With PBEsol, we obtain for O_{i}–Vac_{Al} in Al-Mo compound Al5Mo (R-3c) (vacancy on the 18e Al site) (remark: not checked against measurements) a ΔEf relative to the most stable O site (Al-rich limit set by E_f = 0 for a native defect) of 0.84 eV, a ΔEf relative to the most stable O site (Mo-rich limit set by E_f = 0 for a native defect) of 0.33 eV and a formation energy relative to the most stable O site, at the midpoint of the chemical potential range of 0.59 eV.